Task: estimate the PBE result for Er2CoNi6As4 (space group No. 31).
Answer: atomic volume 14.5 Å^3/atom

Task: estimate the PBE+D3(BJ) result for W2O3Se3 (space group No. 35) (at 0.5 GPa).
Answer: d_max from O to its first coordination shell 1.893 Å and relative change in volume ΔV/V0 -3.926 %

Q: What does HSE06@PBE give for Al3B5N8 (space group No. 8) (-1% uniaxial strain along [100])?
A: The calculated band-gap energy is 4.61 eV.

Task: estimate the r²SCAN result for Cu6ZnBi (space group No. 25) (-1% biaxial strain in the (010) plane).
Answer: density of states N(E) averaged over approximately EF ± 0.2 eV 0.285 states/eV per atom, strain energy per atom 0.598 meV per atom and average in-plane stress (tensile positive) -0.731 GPa

Q: What does SevenNet-l3i5 (machine-learned potential) give for SiGe7 (space group No. 25) (remark: without LO-TO splitting)?
A: The top zone-centre optical mode is 337 cm-1.

Q: What does r²SCAN give for CuInMn2O6 (space group No. 15)?
A: The magnetization M is 0.00 Bohr magnetons per atom.

Q: What does r²SCAN give for W2IrNi (space group No. 47)?
A: The atomic volume is 14.1 Å^3/atom.

Q: What does r²SCAN give for IrPd2NiSi2 (space group No. 156) (remark: doubtful: it includes the strain energy of another functional's geometry)?
A: The formation enthalpy is -0.49 eV/atom.

Task: estimate the MACE-MPA-0 (machine-learned potential) result for CoZnTe2 (space group No. 156) (+1.5% biaxial strain in the (11-20) plane).
Answer: atomic volume 27.1 Å^3/atom

Task: estimate the PBE result for Pb8S2Se3Te3 (space group No. 25) (+1% uniaxial strain along [001]).
Answer: strain energy per atom 0.386 meV per atom and uniaxial stress σ (positive in tension) 0.409 GPa

Task: estimate the PET-OMat-S (machine-learned potential) result for Ga5Al5C6As2 (space group No. 156) (-0.5% biaxial strain in the (0001) plane).
Answer: atomic volume 14.2 Å^3/atom

Q: What does SevenNet-l3i5 (machine-learned potential) give for IrCo (space group No. 166) (-0.8% biaxial strain in the (11-20) plane)?
A: The atomic volume is 12.6 Å^3/atom.

Task: estimate the PBE result for NbPCl (space group No. 187).
Answer: density of states N(E) averaged over approximately EF ± 0.4 eV 0.644 states/eV per atom

Task: estimate the HSE06@PBE result for β-Si3N4 (space group P63/m).
Answer: calculated Eg^dir 5.960 eV
As measured, Si3N4 (c (cubic), Fd-3m) has a band gap of 4.8 eV.

Task: estimate the PBEsol result for MgZnGeO4 (space group No. 74) (+2% uniaxial strain along [100]).
Answer: strain energy per atom 2.820 meV per atom and uniaxial stress σ (positive in tension) 4.337 GPa

Q: What does PBE give for FeNi2O4 (space group No. 227) (-2.25% biaxial strain in the (001) plane, other dimensions held) (remark: doubtful)?
A: The density of states N(E) averaged over approximately EF ± 0.4 eV is 0.707 states/eV per atom.